Computed values

calcium carbodiimide (CaCN2) (R-3m) (+0.8% biaxial strain in the (0001) plane) was studied in DFT-r2SCAN, where its electron effective mass equals 0.60 m_e.